crystal	case	method	remark	result
a-In-Zn-O (cation ratio In:Zn = 5:1)	non-defective	r²SCAN with semicore states	such values missed their lab check; a learned potential made the glass	mean absolute ¹⁷O quadrupolar coupling constant C_Q averaged over 7 quenched samples 2.93 MHz; mean absolute ¹⁷O quadrupolar coupling constant C_Q (minimum of 7 quenched samples) 2.84 MHz; average magnitude of the ¹⁷O quadrupole coupling constant C_Q, highest of 7 melt-quenched structures 3.02 MHz; 1σ quench-to-quench scatter of the mean absolute C_Q of ¹⁷O (7 quenched samples) 0.07 MHz; average absolute ⁶⁷Zn quadrupole coupling constant C_Q over 7 quenched models 21.3 MHz; lowest average absolute ⁶⁷Zn quadrupole coupling constant C_Q of 7 quenched models 18.9 MHz
a-In-Ga-O (cation ratio In:Ga = 2:1)	108 O atoms, pristine structure from quench run 4	HSE06 on r²SCAN geometries	such values missed their lab check; a learned potential made the glass	absolute oxygen-17 quadrupolar coupling C_Q averaged over all oxygen atoms 3.53 MHz; ¹⁷O QCC C_Q (mean magnitude over the 43 oxygen atoms coordinated to 3 metal centers) 4.80 MHz; ¹⁷O QCC C_Q (mean magnitude over the 65 oxygen atoms coordinated to 4 metal centers) 2.69 MHz